First-principles data

Ca5Pd2 (C2/c), (001) surface, 7.6 Å film by LDA => computed band gap 0.0 eV